{"formula": "CF₂Sc₂", "sg": "R-3m, no. 166", "xc": "GLLB-SC", "electron effective mass m* [mₑ]": 0.72}
{"formula": "C12H16Cl4N2O6Pt", "sg": "P-1", "xc": "EV93", "electron effective mass m* [mₑ]": 2.51}
{"formula": "ZrTeSe4", "sg": "C2/m", "case": "-1.5% biaxial strain in the (100) plane", "xc": "rev-vdW-DF2", "remark": "doubtful", "electron effective mass m* [mₑ]": 0.14}
{"formula": "As₂CeK₃S₈", "sg": "P2₁/c, no. 14", "xc": "MVS", "remark": "doubtful", "electron effective mass m* [mₑ]": 1.57}
{"formula": "hexagonal Al₄C₄Si", "case": "(0001) biaxial strain, ε = -2%", "xc": "r2SCAN-L", "electron effective mass m* [mₑ]": 0.35}
{"formula": "AlGaSe₂", "sg": "Cm, no. 8", "xc": "HSE06+D3", "remark": "doubtful", "electron effective mass m* [mₑ]": 0.45}
{"formula": "Br₅MnMo", "sg": "C2/c, no. 15", "xc": "DFT-PBEsol", "remark": "doubtful", "electron effective mass m* [mₑ]": 1.13}
{"formula": "MoO₆W", "case": "sheet, under an in-plane biaxial strain of -0.8%", "xc": "DFT (LDA)", "electron effective mass m* [mₑ]": 0.51}
{"formula": "Ga₄S₇Sn", "sg": "Pc, no. 7", "xc": "DFT (r2SCAN)", "electron effective mass m* [mₑ]": 0.38}
{"formula": "C₇H₃BrN₄", "sg": "P2₁, no. 4", "case": "under an applied pressure of 1.5 GPa", "xc": "r2SCAN+D3(BJ)", "electron effective mass m* [mₑ]": 3.06}
{"formula": "GeIn₂Te₄", "sg": "I-4, no. 82", "xc": "DFT-PBEsol", "electron effective mass m* [mₑ]": 0.25}
{"formula": "F", "sg": "R-3m, no. 166", "case": "under an applied pressure of 4 GPa", "xc": "HSE06+D3", "remark": "doubtful: two programs disagree under rVV10", "electron effective mass m* [mₑ]": 1.26}
{"formula": "C₂₈H₃₀O₂S₂", "sg": "P-1, no. 2", "case": "under an applied pressure of 2 GPa", "xc": "rVV10", "electron effective mass m* [mₑ]": 1.34}
{"formula": "TeAsBr", "sg": "C2/m", "xc": "MGGAC", "electron effective mass m* [mₑ]": 0.32}
{"formula": "AlLu₂O₆Sc", "sg": "C2/m, no. 12", "case": "[010] axis strained uniaxially by -1.5%", "xc": "hybrid DFT (HSE06)", "electron effective mass m* [mₑ]": 0.55}
{"formula": "N₂WZn", "sg": "P6₃/mmc, no. 194", "xc": "DFT (r2SCAN)", "electron effective mass m* [mₑ]": 0.46}